Simulation summary

r2SCAN predicts that a (010)-oriented surface of orthorhombic WRu6Al5 (space group Cmmm, #65) (thickness t = 19.0 Å) has a density of states within about 0.2 eV of the Fermi level of 0.524 states/eV per atom.
PBEsol predicts that tetragonal InAsO4 (indium arsenate) (space group I41/amd, #141) has an elastic constant C13 of 115.7 GPa, an elastic constant C33 of 350.9 GPa, an elastic constant C44 of 60.25 GPa, a Poisson's ratio (Hill average) of 0.326, a longitudinal speed of sound in a polycrystal of 6.117 km/s and a transverse speed of sound in a polycrystal of 3.109 km/s.
HSE06 predicts that a (010)-oriented surface of monoclinic CsSnF2Br (space group Cm, #8) (thickness t = 10.7 Å) has a calculated smallest direct gap of 4.063 eV.
HSE06 predicts that a Pb substitutional on In (Pb_{In}) in rhombohedral YTl2InBr6 (space group R3, #146) (1 out of 4) has a calculated gap between filled and empty levels of 1.496 eV, a net spin moment of the cell of 1 μB and a largest spin moment on one atom of 0.292 μB.